Calculated properties

1. Sc$_{3}$Rh$_{7}$P$_{4}$ in C2/m: r2SCAN meta-GGA Bader volume averaged over Sc sites 10.2 Å^3, Bader volume averaged over Rh sites 16.5 Å^3, Bader volume averaged over P sites 14.7 Å^3